DFT results

| Crystal | Symmetry | System | Functional | Remark | Result |
|---|---|---|---|---|---|
| tungsten mononitride (WN) | P3̄m1 | - | DFT-PBEsol | - | density of states within about 0.4 eV of the Fermi level 0.414 states/eV per atom |
| HfTi₃Si₈ (hafnium titanium silicide) | C222 | neutral Hf-on-Ti antisite defect (site 1 of 2), supercell of 24 atoms | DFT-PBE | - | density of states within about 0.4 eV of the Fermi level 0.326 states/eV per atom |
| 4H-barium ruthenate | P6₃/mmc | Sb substitutional on Ru, site fraction 1/8 | optB88-vdW | - | density of states within about 0.4 eV of the Fermi level 0.545 states/eV per atom |
| Ta₃Nb₄VC₈ (tantalum niobium vanadium carbide) | Cm | - | r2SCAN+SOC | - | density of states within about 0.4 eV of the Fermi level 0.697 states/eV per atom |
| rock-salt YSb | Fm-3m | La substituting for Y, 1 in 16 | DFT-PBE | - | density of states within about 0.4 eV of the Fermi level 0.158 states/eV per atom |
| HfTa₄NbN₆ (hafnium tantalum niobium nitride) | Cm | - | DFT (r2SCAN) | - | density of states within about 0.4 eV of the Fermi level 0.314 states/eV per atom |
| Hf₃CN₂ | P3̄m1 | Pb substitutional on Hf (site 2 of 3), doped with 16.7% lead | rSCAN | - | density of states within about 0.4 eV of the Fermi level 0.178 states/eV per atom |
| NbSSe | P6̄m2 | - | rev-vdW-DF2 | doubtful | density of states within about 0.4 eV of the Fermi level 0.704 states/eV per atom |
| ZnNi2O4 | I41/a | In substituting for Zn, 1 in 4 | DFT (r2SCAN) | - | density of states within about 0.4 eV of the Fermi level 0.430 states/eV per atom; spin polarisation near the Fermi level 99.82 %; net spin moment of the cell 9.002 μB; largest spin moment on one atom 1.111 μB |
| hcp Ru | P63/mmc | - | DFT (r2SCAN) | - | density of states within about 0.4 eV of the Fermi level 0.811 states/eV per atom |
| intermetallic AuCuSnBi | P3m1 | Sb substitutional on Sn, site fraction 1/9 | SCAN | - | density of states within about 0.4 eV of the Fermi level 0.352 states/eV per atom |
| ZnAl3C3 | R3m | neutral Zn vacancy, 28-atom cell | DFT (r2SCAN) | - | density of states within about 0.4 eV of the Fermi level 0.444 states/eV per atom |
| Si₅C₃ | Pm | As substitutional on Si (site 4 of 5), site fraction 1/20 | DFT-PBEsol | - | density of states within about 0.4 eV of the Fermi level 0.180 states/eV per atom |
| MgAl | P2/m | Li substituting for Mg (13-fold site), 5.56% Li | DFT-PBEsol | - | density of states within about 0.4 eV of the Fermi level 0.415 states/eV per atom |
| ruthenium(IV) oxide (RuO₂) | P4₂/mnm | F substitutional on O, site fraction 1/16 | DFT-PBEsol | - | density of states within about 0.4 eV of the Fermi level 0.622 states/eV per atom |
| corundum-type Ti2O3 | R-3c | neutral O vacancy, 40-atom cell | GFN1-xTB (tight binding) | - | density of states within about 0.4 eV of the Fermi level 1.449 states/eV per atom |
| LaAl₂Ge₂ (lanthanum aluminum germanide) | P3̄m1 | Lu substitutional on La, site fraction 1/6 | rev-vdW-DF2 | - | density of states within about 0.4 eV of the Fermi level 0.330 states/eV per atom |
| C16 Zr₂Ni | I4/mcm | - | PW91 | - | density of states within about 0.4 eV of the Fermi level 1.175 states/eV per atom |
| HfTiSi₂Ge₂ | P2 | - | DFT-PBEsol | - | density of states within about 0.4 eV of the Fermi level 0.339 states/eV per atom |
| Zr₂AlN (zirconium aluminum nitride) | P6₃/mmc | - | WC | - | density of states within about 0.4 eV of the Fermi level 0.377 states/eV per atom |
| Li2IrGa | F-43m | Si substituting for Ga, 1 in 8 | DFT (r2SCAN) | - | density of states within about 0.4 eV of the Fermi level 0.288 states/eV per atom |
| tungsten phosphide (WP) | P6₃mc | (101̄0) facet, 7.8 Å thick film | DFT-PBEsol | - | density of states within about 0.4 eV of the Fermi level 0.834 states/eV per atom |
| intermetallic Al₂Cu | C2/m | neutral Cu-on-Al antisite defect (next to 6 Al and 6 Cu), supercell of 36 atoms | revPBE+D3(BJ) | doubtful | density of states within about 0.4 eV of the Fermi level 0.340 states/eV per atom |
| B2 ruthenium aluminide | Pm3̄m | - | DFT-PBEsol | - | density of states within about 0.4 eV of the Fermi level 0.729 states/eV per atom |